DFT results

compound	space group	system	method	remark	result
Mg₄MnPd₅	P4/mmm, tetragonal	-	SevenNet-l3i5 (machine-learned potential)	not the ground state	mean atomic volume 16.0 A^3/atom
FeGa₄Al	I4/mcm, tetragonal	-	DFT (r2SCAN)	-	theoretical band gap 0.00 eV
Fe₂Co₂Ni	R3m, rhombohedral	-1.2% (0001) biaxial strain	TPSS	-	magnetic moment 1.76 Bohr magnetons per atom
InGa₃Al₂N₆	C222, orthorhombic	-	DFT (r2SCAN)	-	B0 191 GPa
HfIrSi₅	P4/mmm, tetragonal	-	DFT-PBEsol	-	mean atomic volume 15.4 A^3/atom
Sr2ErPt4Al3	P-4m2	-	DFT-PBEsol	-	ΔEf -0.93 eV per atom
Sn₂Si₄GeC	Pm, monoclinic	external pressure of 1.5 GPa	DFT (r2SCAN)	-	unit-cell parameter a 6.687 Å; lattice constant b 3.877 Å; unit-cell edge length c 6.755 Å; mass per unit volume 4.392 g cm⁻³; mean nearest-neighbour (NN) spacing 2.195 Å; smallest first-neighbour distance of silicon 1.929 Å
MgAg₂TeSe₄	P2/m, monoclinic	-	hybrid DFT (HSE06)	doubtful: it includes the strain energy of another functional's geometry	energy measured from that of the Imma ordering with an unlike-pair fraction of 46% -0.711 meV per atom